[G₀W₀@r2SCAN + r2SCAN relaxation energies] monoclinic ZrO2 (P21/c), interstitial Ti (remark: a lower state may be missing; less sure for a partly filled d or f shell; an unsure finite-size correction; the host's gap may be too narrow; not converged with the cell's size; not checked against measurements): (4+/3+) thermodynamic transition level above the valence band edge = 2.54 eV
[DD-RSH-CAM] 3C-silicon carbide, Cl interstitial (Cl_i) (remark: a lower state may be missing; this method missed its lab check): (+/0) thermodynamic transition level above the valence band edge = 2.25 eV, (+/0) thermodynamic transition level below the conduction band edge = 0.19 eV
[G₀W₀@r2SCAN + r2SCAN relaxation energies] C-type yttria, substitutional Pt on the Y site (PtY), 24d site, 6-fold O coordination, mean distance 2.28 Å (remark: spin-orbit coupling matters here, and is left out; less sure for a partly filled d or f shell; the host's gap may be too narrow; a doubtful quasiparticle; not converged with the cell's size; not checked against measurements): (−/3−) thermodynamic transition level above the valence band edge = 4.10 eV
[r2SCAN with HSE06 band edges] alpha-aluminium fluoride, Cr interstitial (Cr_i) (remark: a lower state may be missing; less sure for a partly filled d or f shell; an unsure finite-size correction; the host's gap may be too narrow; the guest may have taken a host atom's site): (3+/2+) thermodynamic transition level above the valence band edge = 3.44 eV, (3+/2+) thermodynamic transition level below the conduction band edge = 7.07 eV
[DD-RSH-CAM] C (carbon) (Fd-3m, no. 227), Mo at a substitutional site (MoC) (remark: less sure for a partly filled d or f shell): (+/0) thermodynamic transition level above the valence band edge = 0.86 eV, (+/0) thermodynamic transition level below the conduction band edge = 4.70 eV
[G₀W₀@r2SCAN + r2SCAN+rVV10 relaxation energies] h-boron nitride (P6_3/mmc, no. 194), substitutional Ge on the B site (GeB) (remark: the host's gap may be too narrow; not converged with the cell's size; not checked against measurements): (+/0) thermodynamic transition level above the valence band edge = 3.21 eV, (0/−) thermodynamic transition level above the valence band edge = 3.50 eV
[DD-PBE0 on r2SCAN geometries] an extra Ni atom in hydrogenated amorphous silicon carbonitride (SiCN:H) with 39% H, mean over cells' lowest sites (remark: not checked against measurements; the glass is a bond-switching model): (+/0) thermodynamic transition level above the valence band edge = 2.85 eV
[HSE] an adatom of W on the S face on free-standing monolayer WSSe (Janus 2H) (remark: the same atoms are lower as another defect; such values missed their lab check): (0/−) thermodynamic transition level above the valence band edge = 1.86 eV, (0/−) thermodynamic transition level below the conduction band edge = 0.38 eV, ε(0/-1) vs. vacuum = -3.96 eV, (−/2−) thermodynamic transition level above the valence band edge = 2.53 eV, (−/2−) thermodynamic transition level below the conduction band edge = -0.29 eV, ε(-1/-2) vs. vacuum = -3.29 eV
[r2SCAN+rVV10 + SOC] intralayer Ni interstitial in free-standing monolayer GaSe (remark: such values missed their lab check): (+/0) thermodynamic transition level above the valence band edge = 0.54 eV, (+/0) thermodynamic transition level below the conduction band edge = 2.03 eV, ε(+1/0) vs. vacuum = -5.52 eV, (0/−) thermodynamic transition level above the valence band edge = 2.61 eV, (0/−) thermodynamic transition level below the conduction band edge = -0.04 eV, ε(0/-1) vs. vacuum = -3.45 eV
[HSE] zinc-blende GeSi, substitutional Fe on the Ge site (FeGe) (remark: less sure for a partly filled d or f shell; this method missed its lab check): (0/−) thermodynamic transition level above the valence band edge = 0.65 eV, (0/−) thermodynamic transition level below the conduction band edge = 0.44 eV
[HSE] c-boron arsenide, arsenic–boron divacancy (VAs–VB), charge-state-specific ground-state geometry (remark: not checked against measurements): (+/0) thermodynamic transition level above the valence band edge = 0.11 eV, pressure coefficient of the (+1/0) transition level relative to the valence band maximum = -43 meV/GPa, d[E_C − ε(+1/0)]/dP = 36 meV/GPa
[HSEsol] wurtzite aluminum nitride (P6_3mc, no. 186), substitutional Mg on the Al site adjacent to substitutional Si on the Al site (MgAl–SiAl), charge-state-specific ground-state geometry (remark: not checked against measurements): (+/0) thermodynamic transition level above the valence band edge = 0.20 eV, pressure coefficient of the (+1/0) transition level relative to the valence band maximum = -4 meV/GPa, d[E_C − ε(+1/0)]/dP = 47 meV/GPa